Simulation summary

r2SCAN+rVV10 run on initially bare GaAs(110) surface at HBr coverage of 4.4 nm⁻², 1.35 nm² cell finished: mean Bader charge before the modification (surface As bonded to 1 H of the added atoms) = -0.63 e, mean Bader charge after the modification (surface As bonded to 1 H of the added atoms) = -0.30 e, mean length of the intact back bonds to Ga before the modification (surface As bonded to 1 H of the added atoms) = 2.435 Å, mean length of the intact back bonds to Ga after the modification (surface As bonded to 1 H of the added atoms) = 2.437 Å